First-principles data

Crystal & Symmetry & Method & Result \\
\hline
BaNi$_{2}$SbAs & P4/nmm & r²SCAN & plasma frequency 3.92 eV; square root of the mean-square Fermi velocity 4.25 ×10⁵ m/s; product of electrical resistivity ρ and carrier mean free path λ 14.8 ×10⁻¹⁶ Ω m²; lowest plasma frequency ω$_{p}$ 1.77 eV; max. plasma freq. 4.63 eV; resistivity–mean free path product along the best axis 10.8 ×10⁻¹⁶ Ω m² \\
Y$_{6}$AuP$_{2}$Se$_{3}$ & C2/m & r²SCAN & V$_{zz}$ at the P nucleus 0.58 ×10²¹ V/m²; EFG asymmetry parameter η at the P site 0.26 \\
Ba$_{2}$CePaS$_{6}$ & P2$_{1}$/c & r2SCAN+rVV10 & V$_{zz}$ at the Ba nucleus -4.94 ×10²¹ V/m²; EFG asymmetry parameter η at the Ba site 0.16; Ba NQCC (absolute value) 28.2 MHz; Ba NQR frequency ν$_{NQR}$ (highest line) 14.2 MHz \\
Na2Zn3SnAs4 & Cm & r²SCAN & Bader partial charge averaged over Na sites 0.85 e; Bader partial charge averaged over Zn sites 0.54 e; Bader partial charge averaged over Sn sites 0.77 e; Bader partial charge averaged over As sites -1.02 e \\
C$_{16}$H$_{16}$N$_{2}$ & Cc & r2SCAN+rVV10 & avg. Bader vol. (C) 10.6 Å^3; avg. Bader vol. (H) 6.6 Å^3; avg. Bader vol. (N) 12.5 Å^3 \\
Na$_{2}$BaCrO$_{4}$ & I$\bar{4}$2m & r2SCAN+U & V$_{zz}$ at the O nucleus 4.00 ×10²¹ V/m²; EFG asymmetry parameter η at the O site 0.37; O NQCC (absolute value) 2.48 MHz; O NQR frequency ν$_{NQR}$ (highest line) 0.724 MHz \\
Co2NiPt8 & C2/m & r²SCAN & Ni NQCC (absolute value) 16.0 MHz; Ni NQR frequency ν$_{NQR}$ (highest line) 8.80 MHz \\
ScV$_{5}$Si$_{5}$ & C2/m & r²SCAN & Fermi-level density of states 0.53 per eV per atom \\